DFT results

Formula, Space group, Case, Functional, Remark, Result
NbB2 (niobium diboride), "P6/mmm, No. 191", "diffusion of interstitial Cl, along [001], the fastest diffusion direction", RPBE + harmonic transition-state theory on rescaled r2SCAN geometries and vibrations, "not checked against measurements; the real crystal is probably full of vacancies, unlike this ideal one; the small cell strains the interstitial, raising its energy; the small cell strains the saddle, raising its energy; most of the impurity would be trapped at vacancies, so a measured diffusivity would be lower", "common logarithm of the diffusion constant in m² s⁻¹ at 100 °C -16.5; common logarithm of the diffusion constant in m² s⁻¹ at 400 °C -12.0; common logarithm of the diffusion constant in m² s⁻¹ at 800 °C -9.9; diffusion activation energy Q (from the slope of the Arrhenius plot at 400 °C) 0.75 eV; log10 D0 (D0 in m²/s, T = 400 °C) -6.4"
Mo3Si, Pm-3n, C migration by the interstitial mechanism, r2SCAN + harmonic transition-state theory, "not checked against measurements; most of the impurity would be trapped at vacancies, so a measured diffusivity would be lower", "common logarithm of the diffusion constant in m² s⁻¹ at 100 °C -11.7; common logarithm of the diffusion constant in m² s⁻¹ at 400 °C -9.4; common logarithm of the diffusion constant in m² s⁻¹ at 800 °C -8.5; diffusion activation energy Q (from the slope of the Arrhenius plot at 400 °C) 0.36 eV; log10 D0 (D0 in m²/s, T = 400 °C) -6.7"
Ni3Si (trinickel silicide), "Pm-3m, No. 221", diffusion of interstitial Cl, r2SCAN + harmonic transition-state theory, "not checked against measurements; the small cell strains the interstitial, raising its energy; the small cell strains the saddle, raising its energy; most of the impurity would be trapped at vacancies, so a measured diffusivity would be lower; reaching this path from the most stable site may cost more", "common logarithm of the diffusion constant in m² s⁻¹ at 100 °C -9.0; common logarithm of the diffusion constant in m² s⁻¹ at 400 °C -8.3; common logarithm of the diffusion constant in m² s⁻¹ at 800 °C -8.1; diffusion activation energy Q (from the slope of the Arrhenius plot at 400 °C) 0.10 eV; log10 D0 (D0 in m²/s, T = 400 °C) -7.6"
Mo2C (molybdenum hemicarbide), "Pbcn, No. 60", "diffusion of interstitial Cl, [010] direction, where diffusivity is lowest", RPBE + harmonic transition-state theory on rescaled r2SCAN geometries and vibrations, "not checked against measurements; the lowest interstitial has a host atom off its site, which may take a high barrier to reach; in the undisturbed crystal it would dissolve less, bind to vacancies more strongly and perhaps move faster; the small cell strains the saddle, raising its energy; one saddle of the network is mostly a move of host atoms, with an assumed prefactor; most of the impurity would be trapped at vacancies, so a measured diffusivity would be lower; reaching this path from the most stable site may cost more", "common logarithm of the diffusion constant in m² s⁻¹ at 100 °C -36.5; common logarithm of the diffusion constant in m² s⁻¹ at 400 °C -23.2; common logarithm of the diffusion constant in m² s⁻¹ at 800 °C -17.0; diffusion activation energy Q (from the slope of the Arrhenius plot at 400 °C) 2.21 eV; log10 D0 (D0 in m²/s, T = 400 °C) -6.6"
single B atom inserted into amorphous Ta2N, -, "averaged over structural models, excluding tunneling", r2SCAN + harmonic transition-state theory, "not checked against measurements; a most stable site has a host atom moved to another place, and a lower one may have been missed; an unconverged hop may be higher; a site's energy may be too low, if the glass itself settled; for H in metallic glasses such barriers are mostly above the measured ones; a learned potential made the glass; may be off by several orders of magnitude", decadic logarithm of the 25 °C diffusion constant in m²/s -63.3; decadic logarithm of the 100 °C diffusion constant in m²/s -51.9; decadic logarithm of the 400 °C diffusion constant in m²/s -31.7
AlCTi2, "P63/mmc, No. 194", "diffusion of interstitial P, [001] direction, where diffusivity is lowest", RPBE + harmonic transition-state theory on rescaled r2SCAN geometries and vibrations, "not checked against measurements; most of the impurity would be trapped at vacancies, so a measured diffusivity would be lower", "common logarithm of the diffusion constant in m² s⁻¹ at 100 °C -73.6; common logarithm of the diffusion constant in m² s⁻¹ at 400 °C -43.4; common logarithm of the diffusion constant in m² s⁻¹ at 800 °C -29.4; diffusion activation energy Q (from the slope of the Arrhenius plot at 400 °C) 5.02 eV; log10 D0 (D0 in m²/s, T = 400 °C) -5.8"
single F atom inserted into amorphous Ru37Ta37N26, -, "averaged over structural models, excluding tunneling", r2SCAN + harmonic transition-state theory, "not checked against measurements; mostly host atoms move at a saddle, so the prefactor is poor; a most stable site has a host atom moved to another place, and a lower one may have been missed; for H in metallic glasses such barriers are mostly above the measured ones; a learned potential made the glass; may be off by several orders of magnitude", decadic logarithm of the 25 °C diffusion constant in m²/s -56.0; decadic logarithm of the 100 °C diffusion constant in m²/s -46.0; decadic logarithm of the 400 °C diffusion constant in m²/s -28.5
single F atom inserted into amorphous TaN, -, "averaged over structural models, excluding tunneling", PBEsol + harmonic transition-state theory on rescaled r2SCAN geometries and vibrations, "not checked against measurements; a most stable site has a host atom moved to another place, and a lower one may have been missed; an unconverged hop may be higher; leaves out a cell with no converged saddle; for H in metallic glasses such barriers are mostly above the measured ones; a learned potential made the glass; may be off by several orders of magnitude", decadic logarithm of the 25 °C diffusion constant in m²/s -55.8; decadic logarithm of the 100 °C diffusion constant in m²/s -45.9; decadic logarithm of the 400 °C diffusion constant in m²/s -28.5